crystal & space group & method & formation energy from the elements [eV atom⁻¹] \\
\hline
Cu4Bi4O4S5 & P2/m & r²SCAN+rVV10 & -0.73 \\